Simulation summary

With PBE+D3(BJ), we obtain for monoclinic ordered Ta₀.₅Nb₀.₅SeTe (space group Cm) a density of states within about 0.2 eV of the Fermi energy of 0.779 states/eV per atom.